Simulation summary

r2SCAN meta-GGA predicts that PtPd₅As in P4/mmm, No. 123 has a density of states within about 0.2 eV of the Fermi energy of 0.605 states/eV per atom.
BEEF-vdW predicts that WNi₈ in I4/mmm, No. 139 has a density of states within about 0.2 eV of the Fermi energy of 1.270 states/eV per atom.
GGA-PBEsol gives Np₂Pt₂In in P4/mbm, No. 127 (remark: not the ground state) a density of states within about 0.2 eV of the Fermi energy of 3.164 states/eV per atom, a near-EF spin polarization of 81.54 % and a largest atomic spin magnetic moment of 3.289 μB.
r2SCAN+rVV10 predicts that Hf₃RhMn₂Al₃ in P6̄2m, No. 189 has a density of states within about 0.2 eV of the Fermi energy of 0.677 states/eV per atom, a near-EF spin polarization of -9.43 % and a largest atomic spin magnetic moment of 3.086 μB.
LAK predicts that NbRh in Cmmm, No. 65 has a density of states within about 0.2 eV of the Fermi energy of 0.858 states/eV per atom and an average band velocity magnitude at EF of 4.012 10⁵ m/s.
AM05 gives Ca₂Hg₃Cu₂ in C2/m, No. 12 a density of states within about 0.2 eV of the Fermi energy of 0.436 states/eV per atom.
DFT-LDA predicts that Hf3Pt2CoAl3 in P-62m has a density of states within about 0.2 eV of the Fermi energy of 0.545 states/eV per atom.
MS-B86bl gives V₅Mo₃ in P4/mmm, No. 123 (-1.2% uniaxial strain along [001]) a density of states within about 0.2 eV of the Fermi energy of 1.032 states/eV per atom.
vdW-DF3-opt1 predicts that WInCl₆ in F4̄3m, No. 216 has a density of states within about 0.2 eV of the Fermi energy of 0.928 states/eV per atom.
HISS gives Ni₄Pd₃In₃ in P2/m, No. 10 a density of states within about 0.2 eV of the Fermi energy of 0.372 states/eV per atom.
MS-PBEl predicts that Ti₂GaC MAX phase in P6₃/mmc, No. 194 (-1.2% uniaxial strain along [0001]) has a density of states within about 0.2 eV of the Fermi energy of 0.338 states/eV per atom, a strain energy of 1.340 meV/atom and a uniaxial stress (tension positive) of -3.112 GPa.
r2SCAN meta-GGA predicts that Ta₆FeAlGa in P6̄, No. 174 (-0.5% uniaxial strain along [0001]) has a density of states within about 0.2 eV of the Fermi energy of 0.562 states/eV per atom, a strain energy of 0.192 meV/atom and a uniaxial stress (tension positive) of -0.631 GPa.
rMS-RPBEl predicts that MoNi2Ag in P4/mmm (on the lattice of MoNi2Zn) has a density of states within about 0.2 eV of the Fermi energy of 0.616 states/eV per atom and an average band velocity magnitude at EF of 4.770 10⁵ m/s.
HSE12 gives MnTiSb₂ in P3̄m1, No. 164 a density of states within about 0.2 eV of the Fermi energy of 0.244 states/eV per atom, a near-EF spin polarization of 15.26 %, an isotropic shear modulus μ (Hill approximation) of 43.19 GPa, a polycrystalline Young's modulus (Hill) of 106.8 GPa, an elastic stiffness coefficient c11 of 113.3 GPa and an elastic stiffness coefficient c12 of 44.48 GPa.
GGA-PBEsol predicts that Ba₂SrRuO₆ in Fm3̄m, No. 225 has a density of states within about 0.2 eV of the Fermi energy of 0.525 states/eV per atom, a near-EF spin polarization of 83.00 %, an elastic stiffness coefficient c11 of 233.0 GPa, an elastic stiffness coefficient c12 of 54.96 GPa, an elastic stiffness coefficient c44 of 10.33 GPa and a largest atomic spin magnetic moment of 1.207 μB.
HSE06 hybrid DFT predicts that YScIn6 in P4/mmm has a density of states within about 0.2 eV of the Fermi energy of 0.383 states/eV per atom.
MS-B86bl predicts that 3R-TaSe2 in R3m (at 6 GPa) has a density of states within about 0.2 eV of the Fermi energy of 0.738 states/eV per atom and an average band velocity magnitude at EF of 3.077 10⁵ m/s.
MS2 gives LiSc₄Ir₂ in R3̄m, No. 166 a density of states within about 0.2 eV of the Fermi energy of 0.863 states/eV per atom.
DFT-LDA predicts that Cu3InO6 in Cmmm has a density of states within about 0.2 eV of the Fermi energy of 0.756 states/eV per atom and a largest atomic spin magnetic moment of 0.001 μB.
r2SCAN meta-GGA predicts that inverse Heusler Ti₂FeGa (-1.2% uniaxial strain along [111]) has a density of states within about 0.2 eV of the Fermi energy of 1.613 states/eV per atom, an average band velocity magnitude at EF of 1.518 10⁵ m/s, a strain energy of 0.675 meV/atom and a uniaxial stress (tension positive) of -1.469 GPa.
DFT-LDA predicts that LaInGa in P6₃/mmc, No. 194 has a density of states within about 0.2 eV of the Fermi energy of 0.586 states/eV per atom.
WC predicts that TaRh in Pm3̄m, No. 221 (on the lattice of ScRh) has a density of states within about 0.2 eV of the Fermi energy of 1.465 states/eV per atom and an average band velocity magnitude at EF of 4.213 10⁵ m/s.
DFT-LDA gives Lu₂TeS in R3m, No. 160 a density of states within about 0.2 eV of the Fermi energy of 0.143 states/eV per atom and an E − E(R3̄m) of -37.91 meV/atom.
BLYP gives marcasite RhN₂ a density of states within about 0.2 eV of the Fermi energy of 0.546 states/eV per atom.